First-principles data

- tetragonal (P42/nmc) phase of ZrO₂ doped with Ca on 9.38% of cation sites, with 4.69% of the O sites vacant for charge compensation, stress-free, one quasi-random Zr29Ca3O61 cell: r2SCAN+rVV10 (remark: not checked against measurements) mean optical permittivity 4.90
- Pca21-phase Hf₀.₅Zr₀.₅O₂ doped with 12.5% Gd and 6.25% Ge (cation-site basis) and containing 3.12% compensating O vacancies (O-site basis), stress-free, one quasi-random Hf13Zr13Gd4Ge2O62 cell: HSE06 (remark: not checked against measurements) mean optical permittivity 4.38
- monoclinic (P21/c) Hf0.5Zr0.5O2 with Gd on 3.12% of the cation sites, Ga on 3.12% of the cation sites and compensating vacancies on 1.56% of the O sites, stress-free, one quasi-random Hf15Zr15GdGaO63 cell: HSE06 (remark: not checked against measurements) mean optical permittivity 4.33
- P21/c Hf₀.₅Zr₀.₅O₂ co-doped with 6.25% Ta on the cation sublattice and 3.12% N on the anion sublattice, stress-free, one quasi-random Hf15Zr15Ta2O62N2 cell: r2SCAN+rVV10 (remark: not checked against measurements) mean optical permittivity 4.89
- m-phase ZrO₂ (P21/c) containing indium at 6.25% and niobium at 6.25% of all cations, stress-free, one quasi-random Zr28In2Nb2O64 cell: LDA (remark: not checked against measurements) mean optical permittivity 5.39
- m-phase HfO₂ (P21/c) containing aluminum at 6.25% and vanadium at 6.25% of all cations, stress-free, one quasi-random Hf28Al2V2O64 cell: PBEsol (remark: not checked against measurements) mean optical permittivity 5.18
- La/Ta co-doped tetragonal ZrO₂ (P42/nmc) with 3.12% La and 3.12% Ta on the cation sites, stress-free, one quasi-random Zr30LaTaO64 cell: r2SCAN+rVV10 (remark: not checked against measurements) mean optical permittivity 5.10
- polar orthorhombic (Pca21) HfO₂ with Y on 6.25% of the cation sites and Ta on 6.25% of the cation sites, stress-free, one quasi-random Hf28Y2Ta2O64 cell: PBEsol (remark: not checked against measurements) mean optical permittivity 5.17
- polar orthorhombic (Pca21) HfO₂ with Y on 12.5% of the cation sites and Ta on 12.5% of the cation sites, stress-free, one quasi-random Hf24Y4Ta4O64 cell: r2SCAN (remark: not checked against measurements) mean optical permittivity 4.75
- manganese-doped ZrO₂ in the polar Pca2_1 phase, Mn on 3.12% of cation sites with compensating V_O on 1.56% of O sites, stress-free, one quasi-random Zr31MnO63 cell: HSE06 (remark: not checked against measurements) mean optical permittivity 4.65
- tetragonal (P42/nmc) HfO2 with Al on 6.25% of the cation sites and compensating vacancies on 1.56% of the O sites, clamped to the polar phase's (111) plane at -3% biaxial strain, in its own lowest orientation, one quasi-random Hf30Al2O63 cell: PBEsol (remark: not checked against measurements; the tetragonal cell is distorted, and is tetragonal only on average) mean optical permittivity 4.91
- Pca2₁ HfO₂ with 3.12% La on cation sites and 1.56% F on anion sites, stress-free, one quasi-random Hf31LaO63F cell: HSE06 (remark: not checked against measurements) mean optical permittivity 4.39
- polar orthorhombic (Pca21) HfO2 with Lu on 12.5% of the cation sites and compensating vacancies on 3.12% of the O sites, stress-free, one quasi-random Hf28Lu4O62 cell: r2SCAN+rVV10 (remark: not checked against measurements) mean optical permittivity 4.60
- Al,Gd-codoped m-HfO₂ (P21/c), 3.12% Al and 3.12% Gd per cation site, compensating V_O on 1.56% of O sites, stress-free, one quasi-random Hf30AlGdO63 cell: HSE06 (remark: not checked against measurements) mean optical permittivity 4.21
- tetragonal (P42/nmc) phase of Hf₀.₅Zr₀.₅O₂ doped with Co on 6.25% of cation sites, with 3.12% of the O sites vacant for charge compensation, stress-free, one quasi-random Hf15Zr15Co2O62 cell: r2SCAN+rVV10 (remark: not checked against measurements) mean optical permittivity 4.90
- Pca2₁ Hf₀.₅Zr₀.₅O₂ with 6.25% Sc on cation sites and 3.12% F on anion sites, stress-free, one quasi-random Hf15Zr15Sc2O62F2 cell: LDA (remark: not checked against measurements) mean optical permittivity 5.24
- beryllium-doped ZrO₂ in the polar Pca2_1 phase, Be on 3.12% of cation sites with compensating V_O on 1.56% of O sites, stress-free, one quasi-random Zr31BeO63 cell: r2SCAN+rVV10 (remark: not checked against measurements) mean optical permittivity 4.97
- polar orthorhombic (Pca21) HfO₂ with Al on 3.12% of the cation sites and Ta on 3.12% of the cation sites, stress-free, one quasi-random Hf30AlTaO64 cell: r2SCAN+rVV10 (remark: not checked against measurements) mean optical permittivity 4.73
- tetragonal (P42/nmc) Hf0.75Zr0.25O2 with Sr on 6.25% of the cation sites and compensating vacancies on 3.12% of the O sites, stress-free, one quasi-random Hf23Zr7Sr2O62 cell: PBEsol (remark: not checked against measurements; the tetragonal cell is distorted, and is tetragonal only on average) mean optical permittivity 5.11
- tetragonal (P42/nmc) phase of HfO₂ doped with Sr on 6.25% of cation sites, with 3.12% of the O sites vacant for charge compensation, clamped to the polar phase's (111) plane at +2% biaxial strain, in its own lowest orientation, one quasi-random Hf30Sr2O62 cell: PBEsol (remark: not checked against measurements; the tetragonal cell is distorted, and is tetragonal only on average) mean optical permittivity 4.99
- monoclinic P21/c Hf₀.₅Zr₀.₅O₂ with 9.38% cation-site Co doping and 4.69% of O sites vacant for charge compensation, stress-free, one quasi-random Zr15Hf14Co3O61 cell: r2SCAN+rVV10 (remark: not checked against measurements) mean optical permittivity 4.69
- tetragonal (P42/nmc) HfO2 with Mn on 6.25% of the cation sites and compensating vacancies on 3.12% of the O sites, stress-free, one quasi-random Hf30Mn2O62 cell: r2SCAN (remark: not checked against measurements; the tetragonal cell is distorted, and is tetragonal only on average) mean optical permittivity 4.68
- Pca2₁ HfO₂ with 6.25% V on cation sites and 3.12% N on anion sites, stress-free, one quasi-random Hf30V2O62N2 cell: HSE06 (remark: not checked against measurements) mean optical permittivity 4.55
- polar Pca2₁ phase of Hf₀.₅Zr₀.₅O₂ with 3.12 cat.% Ce, stress-free, one quasi-random Zr16Hf15CeO64 cell: r2SCAN (remark: not checked against measurements) mean optical permittivity 4.95